First-principles data

We ran DFT (PBEsol) on MnCoGa₂ intermetallic (No. 225) and found that its density of states within about 0.2 eV of the Fermi energy is 1.526 states/eV per atom, its average Fermi velocity is 1.496 10⁵ m/s, its spin polarization around the Fermi energy is -82.13 % and its largest on-site spin moment is 1.464 Bohr magnetons.